Crystal & System & Functional & Remark & Average length of the N–Hf bonds anchoring the molecules to the surface [Å] & Bader charge of the largest adsorbed moiety of a molecule, averaged over the molecules [e] & Dipole moment change per cell with respect to the uninhibited surface (positive end outward = positive) [e Å] \\
\hline
amorphous HfO2 with 6.7 OH/nm² & inhibitor layer of benzotriazole (bound by benzotriazole + OH* → C6H4N3* + H2O), A = 1.19 nm², θ = 0.8 molecules nm⁻² & r2SCAN+rVV10 & one patch of a glass that a learned potential made & 2.32 & -0.72 & -0.07 \\